Crystal  Space group  Case  Method  Electronic density of states near the Fermi level (within about 0.2 eV) [states/eV per atom]  Spin polarization near EF [%]  Largest local spin magnetic moment μ_spin [μB]
MnFe2Co3(010) slab  No. 65  4.0 Å slab  SOGGA  0.999  -37.23  3.139